Simulation summary

formula & symmetry & case & method & remark & E$_{form}$ [eV atom⁻¹] \\
\hline
orthorhombic ScB$_7$N$_8$ & #38 & - & LDA & doubtful: it includes the strain energy of another functional's geometry & -1.2 \\
trigonal CdHgZnS$_3$ & #156 & - & GGA-PBE & - & -0.5 \\
hexagonal CoPd & #187 & - & SevenNet-0 (machine-learned potential) & - & 0.1 \\
rhombohedral Sn$_4$PbSTe$_4$ & #160 & - & GGA-PBE & - & -0.3 \\
GeSi9 & R3m & - & PET-OMAD-S (machine-learned potential) & - & 0.0 \\
trigonal ordered CdSe$_{0.5}$Te$_{0.5}$ & #156 & - & revPBE & doubtful: it includes the strain energy of another functional's geometry & -0.5 \\
rhombohedral PbHgTe$_2$ & #166 & - & GGA-PBE & doubtful: it includes the strain energy of another functional's geometry & -0.2 \\
hexagonal Zr$_3$Ti$_2$Si$_3$ & #193 & - & GGA-PBEsol & - & -0.9 \\
hexagonal germanium carbide (GeC) & #194 & started as P63/mmc & rev-vdW-DF2 & - & 0.9 \\
orthorhombic Hf$_2$WVO$_8$ & #65 & - & BLYP & doubtful: it includes the strain energy of another functional's geometry & -2.9 \\
monoclinic ordered ZrS$_{0.25}$Se$_{1.75}$ & #6 & - & TPSS & doubtful: it includes the strain energy of another functional's geometry & -1.4 \\
rhombohedral W$_2$CSi & #166 & - & SCAN & doubtful: it includes the strain energy of another functional's geometry & 0.2 \\
hexagonal Al$_3$V$_3$N$_8$ & #174 & - & GGA-PBE & - & -1.1 \\
cubic Ca$_8$Fe$_3$Rh$_2$ & #221 & - & GGA-PBE & - & 0.3 \\
trigonal In$_4$Al$_2$N$_3$As$_3$ & #156 & - & GGA-PBEsol & - & 0.0 \\
SrSc2TiO6 & R3 & - & MACE-MPA-0 (machine-learned potential) & - & -3.4 \\